Calculated properties

Q: What does LAK on r2SCAN geometries give for GaN (space group P63mc) doped with 2.7×10²¹ cm⁻³ Sn (6.25% of the N sublattice) (periodic array of neutral dopants, at the undoped r2SCAN lattice, no spin-orbit coupling) (remark: not checked against measurements)?
A: The theoretical mean energy of the third-lowest majority-spin impurity band in the gap (above the valence band edge) is 2.28 eV, the theoretical bottom of the third-lowest majority-spin impurity band in the gap (above the valence band edge) is 1.48 eV, the theoretical top of the third-lowest majority-spin impurity band in the gap (above the valence band edge) is 2.92 eV, the filling of the third-lowest majority-spin impurity band in the gap is 81 %, the share on Sn of the third-lowest majority-spin impurity band in the gap is 37 % and the share on Sn's neighbors of the third-lowest majority-spin impurity band in the gap is 27 %.